Simulation summary

BeCd2HgTe4 [Pm, no. 6] (-0.75% biaxial strain parallel to (010)) was studied in DFT (PBE), where its d_max from Hg to its first coordination shell equals 2.861 Å and its (010) out-of-plane strain equals 0.626 %.
Pb7S2Se5 [Immm] was studied in PET-MAD-S 1.6 (machine-learned potential), where its V/N equals 29 Å^3/atom.
Within DFT (PBE), Ti4Al2CN [P-3m1] (+0.75% biaxial strain in the (0001) plane) is found to have a density of states within about 0.2 eV of the Fermi energy of 0.453 states/eV per atom, a strain-induced change in total energy of 1.169 meV atom⁻¹ and a half-trace of the in-plane stress tensor (compression negative) of 2.148 GPa.
Within DFT (PBE), NbZr2O6 [Immm, no. 71] ((001) biaxial strain, ε∥ = -2.4%, ε⊥ = 0) is found to have a density of states within about 0.2 eV of the Fermi energy of 0.599 states/eV per atom, a strain-induced change in total energy of 23.58 meV atom⁻¹ and a half-trace of the in-plane stress tensor (compression negative) of -14.83 GPa.